Simulation summary

At the DFT-LDA level, Co3Ir2Si5 (space group No. 123) shows a magnetic moment of 0.06 μB/atom.
At the DFT-LDA level, MnFe2PtNi2 (space group No. 12) shows a magnetic moment of 1.50 μB/atom.